DFT results

* low-cristobalite SiO<sub>2</sub>(101) (single-silanol coverage: 4.9 nm⁻²), band of the antisymmetric Si-O stretch of O bonded to C and Si (mixed with the skeletal bend at Si bonded to C and three O; one mode per cell) at the reacting site after the step O-H* + Si(nPr)(OMe)3 → O-Si(nPr)(OMe)2* + MeOH, lateral cell size 1.6 nm²: DFT (PBEsol) (remark: not checked against measurements; the product may have lower forms; rough, from few k-points) in-plane IR intensity per cell (x + y) 95 km/mol